Simulation summary

Crystal & Space group & Case & Method & Remark & Result \\
\hline
YLuO3 & P3m1, No. 156 & - & DFT (r2SCAN) & - & cell length a 3.619 Å; unit-cell edge length c 5.801 Å; D_calc 7.870 g/cm³; average distance from each atom to its closest neighbor 2.245 Å; Lu–neighbour distance averaged over the 4 closest atoms 2.182 Å \\
VMn2Al & Fm-3m, No. 225 & nickel-on-aluminum substitution (Ni(Al)), 25% Ni-doped & DFT (r2SCAN) & doubtful & cell length a 6.025 Å; average distance from the impurity site to the 8 nearest atoms 2.573 Å; atomic volume change ΔΩ/Ω0 -1.659 % \\
AgCdSb & F-43m & (110) surface, 11.6 Å film & DFT (PBE) & - & electronic density of states near the Fermi level (within about 0.2 eV) 0.366 states/eV per atom \\
Hf2AuAl3 & R-3m, No. 166 & neutral antisite aluminum on the hafnium sublattice (Al(Hf)), 24 atoms per supercell & DFT (PBE) & - & electronic density of states near the Fermi level (within about 0.4 eV) 0.528 states/eV per atom \\